Calculated properties

r2SCAN+rVV10 run on FeCoPtNi [P2/m], Zn substituting for Fe, 25% Zn finished: density of states within about 0.4 eV of the Fermi level = 0.737 states/eV per atom, spin polarisation near the Fermi level = -60.12 %, net spin moment of the cell = 20.1 μB, largest spin moment on one atom = 3.124 μB
DFT-LDA run on Hf2TiNb3N6 [No. 156], O_N (site 6 of 6), x_O = 16.7% finished: density of states within about 0.4 eV of the Fermi level = 0.360 states/eV per atom
DFT-LDA run on Cu3S4 [No. 227] finished: density of states within about 0.4 eV of the Fermi level = 0.792 states/eV per atom
DFT (PBEsol) run on hcp Co [No. 194], Ag_Co, 4.17% Ag doping, -1.2% biaxial strain in the (0001) plane finished: density of states within about 0.4 eV of the Fermi level = 0.992 states/eV per atom, spin polarisation near the Fermi level = -48.35 %, net spin moment of the cell = 35.9 μB, largest spin moment on one atom = 1.575 μB
DFT (r2SCAN) run on TaWMo2S8 [No. 25], Mo_S^0 (next to 2 Mo and 1 W), 24-atom host supercell finished: density of states within about 0.4 eV of the Fermi level = 0.224 states/eV per atom
DFT-LDA run on D03-ordered Fe3Al (remark: doubtful: the average over energy may be far from the value at the Fermi level itself, and can even change the other way) finished: density of states within about 0.4 eV of the Fermi level = 1.177 states/eV per atom, spin polarisation near the Fermi level = -3.48 %
DFT (PBEsol) run on Pd5GaAs [P4/mmm], Cd substituting for Ga, 1 in 4 finished: density of states within about 0.4 eV of the Fermi level = 0.217 states/eV per atom
DFT (r2SCAN) run on Ta3AlC2 MAX phase, Fe_Al, x_Fe = 16.7% finished: density of states within about 0.4 eV of the Fermi level = 0.268 states/eV per atom, spin polarisation near the Fermi level = -10.09 %, net spin moment of the cell = 3.727 μB, largest spin moment on one atom = 3.193 μB
DFT (PBEsol) run on RuNiAl2 [No. 225], Si_Al, substituted fraction x = 1/16 finished: density of states within about 0.4 eV of the Fermi level = 0.398 states/eV per atom
DFT (r2SCAN) run on SrAg2As2 [I4/mmm] finished: density of states within about 0.4 eV of the Fermi level = 0.322 states/eV per atom
DFT (PBEsol) run on Nb2WCN2 [No. 156] finished: density of states within about 0.4 eV of the Fermi level = 0.178 states/eV per atom
WC run on Ba2MnCoO6 [P-3m1] finished: density of states within about 0.4 eV of the Fermi level = 0.388 states/eV per atom, spin polarisation near the Fermi level = 89.75 %, largest spin moment on one atom = 2.175 μB
rSCAN run on Co3NiSi8 [No. 221], As_Si, substituted fraction x = 1/16 finished: density of states within about 0.4 eV of the Fermi level = 0.233 states/eV per atom
vdW-DF-C09 run on Hf2Zr3SiCN3 [Imm2] finished: density of states within about 0.4 eV of the Fermi level = 0.305 states/eV per atom
DFT-LDA run on In [No. 217], Sn_In (site 1 of 4), substituted fraction x = 1/29 (remark: doubtful) finished: density of states within about 0.4 eV of the Fermi level = 0.455 states/eV per atom
MS2 run on Ti5AlSiC3 [No. 160], V_C^0 (site 1 of 3), 40-atom host supercell finished: density of states within about 0.4 eV of the Fermi level = 0.379 states/eV per atom